{"compound": "20-micrometre-thick layer of 4H Al₃GaN₄ containing 4 × 10¹⁵ dopant atoms per cubic centimetre", "method": "VASP (mBJ)", "breakdown voltage [V]": 11300, "log10 of the tunnelling current at breakdown [A/cm²]": -6.45, "field at which electrons ionise 10⁴ times per cm [MV/cm]": 6.96, "holes' ionisation threshold [eV]": 5.78}
{"compound": "0.7-micron-thick AlInP₂ with 1E15/cm³ doping", "method": "VASP (PBE)", "breakdown voltage [V]": 43.1, "log10 of the tunnelling current at breakdown [A/cm²]": -14.7, "electrons' ionisation threshold [eV]": 2.82, "field at which holes ionise 10⁴ times per cm [MV/cm]": 0.617}
{"compound": "25 µm of 2H-GaN, doped to 2e15 cm⁻³", "method": "PBE bands corrected to HSE06 with PBE electron-phonon scattering, in energy-diffusion and device equations", "breakdown voltage [V]": 3190, "peak field at breakdown [MV/cm]": 1.76}
{"compound": "1.1-micron-thick InP with 1E15/cm³ doping", "method": "diode avalanche simulation with ionisation coefficients from HSE06-matched PBE bands and PBE phonons", "breakdown voltage [V]": 50.3}